DFT results

| Crystal | Case | Method | Remark | Reaction energy for dissociation of the molecule into two hydroxyls [eV] |
|---|---|---|---|---|
| absorbed moisture (a single H2O, molecular or as two -OH groups) in low-density amorphous InGaZnO4 at 5.24 g/cc | averaged over void-adjacent sites | HSE06 | a learned potential made the glass; not checked against measurements, and a related check on crystals missed | -0.28 |